CdPbSSe3Zn2 [Pmm2, no. 25] was studied in GGA-PBEsol, where its hole conductivity effective mass (directional harmonic mean) equals 0.662 m₀ and its frequency of the highest optical mode at Γ in the computed cell equals 274.1 cm^-1.

an AlMg2Pd4Y(11-20) slab [R-3m, no. 166] (film thickness 9.0 Å) was studied in r2SCAN+D3(BJ), where its workfunction equals 3.89 eV.

Ga2HfMo2 [P4/mbm, no. 127] was studied in r2SCAN meta-GGA, where its V/N equals 16.2 Å³/atom.

A neutral native palladium interstitial in LaP2Pd4 [P4_2/mnm, no. 136] (28-atom simulation cell) was studied in optB88-vdW, where its N(E) within ~0.4 eV of EF equals 0.508 states/eV per atom.

Within HISS, a LaMgSn(100) slab [P4/nmm, no. 129] (film thickness 13.8 Å) is found to have a workfunction of 3.46 eV.

Within GGA-PBEsol, neutral gallium on the tin site (site 2 of 3) in GaMg3Sn4Sr2 [P-4m2, no. 115] (30-atom simulation cell) (remark: doubtful) is found to have a N(E) within ~0.4 eV of EF of 0.312 states/eV per atom.

Within MS-PBEl, In2S2Se3 [Cm, no. 8] is found to have a hole conductivity effective mass (directional harmonic mean) of 0.410 m₀.

Neutral gallium on the indium site (site 1 of 2) in As3GaIn2 [P2_1, no. 4] (24-atom simulation cell) was studied in r2SCAN+D4, where its calculated energy gap between occupied and unoccupied states equals 0.142 eV.